short-circuited Pt(111)/Hf0.5Zr0.5O2(111)/Pt(111) capacitor with the film in the ferroelectric Pca2_1 phase, 6 cation planes thick, ordered alloy, fcc Pt strained to fit the film, abrupt single-domain model, polarization counted from cubic fluorite, with 1/2 O removed and 1/2 N added for each outermost cation at its top interface, polarized toward the top interface
functional: r2SCAN+rVV10
remark: not checked against measurements; an electrode reconstructed
zero-field OOP polarization of the mid-film geometry (ref. cubic fluorite): 29.9 μC/cm2
electric displacement D at the film center: 29.3 μC/cm2
εzz at the film center (relative to bulk at the same in-plane lattice): 0.1 %

tetragonal (P4mm) BaTiO3(001) sandwiched between short-circuited Cr(001) electrodes, 16 cation planes thick, ending in TiO2 below and BaO above, bcc Cr strained to fit the film, abrupt single-domain model, polarized away from the top interface, reached by spontaneous reversal from the opposite polarity
functional: r2SCAN+rVV10
remark: not checked against measurements; carriers spilled into the film in r2SCAN+rVV10, so barriers and fields reflect a pinned band edge, not the interface
normal component of the zero-field polarisation for the structure at the film's mid-thickness: 36.4 μC/cm2
electric displacement D at the film center: 37.2 μC/cm2

short-circuited metal-insulator-metal stack (metal: Au(001), insulator: wurtzite Al0.67Sc0.33N(0001)), thickness 8 cation planes, cation-ordered alloy (zigzag chains of the less abundant cation), fcc-Au strained in plane to the ferroelectric, atomically sharp interfaces, monodomain
functional: r2SCAN+rVV10
remark: not checked against measurements
zero-field OOP polarization of the mid-film geometry (layered-hexagonal ref.): 101.3 μC/cm2
electric displacement D at the film center: 99.6 μC/cm2
εzz at the film center (relative to bulk at the same in-plane lattice): -0.5 %
average out-of-plane polar cation–anion displacement in the bulk: 0.50 Å

a shorted capacitor of tetragonal (P4mm) PbZr0.5Ti0.5O3 (001) between Au(001) electrodes, 17 cation planes thick, ending in PbO, ordered alloy, fcc Au strained to fit the film, abrupt single-domain model
functional: r2SCAN+rVV10
remark: not checked against measurements
normal component of the zero-field polarisation for the structure at the film's mid-thickness: 74.9 μC/cm2
electric displacement D at the film center: 73.0 μC/cm2
εzz at the film center (relative to bulk at the same in-plane lattice): -1.1 %
average out-of-plane polar cation–anion displacement in the bulk: 0.42 Å